{"formula": "low-density amorphous InGaZnO₄ (4.75 g/cm³)", "case": "O atom (bonded to 2 In, 1 Ga and 1 Zn; to 2 In and 1 Ga without the defect; 3.32 Å from the defect) at an O vacancy (charge 0; the missing O was bonded to 2 In and 1 Ga; nearest metals In at 1.5 Å, Ga at 1.9 Å, Zn at 3.0 Å, In at 3.1 Å and Ga at 3.4 Å)", "xc": "HSE06 on r2SCAN geometries", "remark": "such values missed their lab check; a learned potential made the glass; includes a lasting rearrangement of the glass", "NQCC C_Q for ¹⁷O [MHz]": 3.67}